First-principles data

At the transition-state theory on rev-vdW-DF2//r2SCAN+rVV10 level, the reaction O-H* + TiI4 → O-TiI3* + HI (first ligand exchange) on (-111) surface of monoclinic HfO$_{2}$, hydroxylated with 2.3 terminal and 2.3 bridging OH per nm² (1.31 nm² surface cell) (remark: r2SCAN+rVV10 missed its lab check on barriers; a lower path may exist) shows a log10 of k in s⁻¹ for the step from an intermediate over the barrier at 100 °C of 3.1, a log10 of k in s⁻¹ for the step from an intermediate over the barrier at 200 °C of 5.2, a log10 of k in s⁻¹ for the step from an intermediate over the barrier at 300 °C of 6.6 and a log10 of k in s⁻¹ for the step from an intermediate over the barrier at 400 °C of 7.5.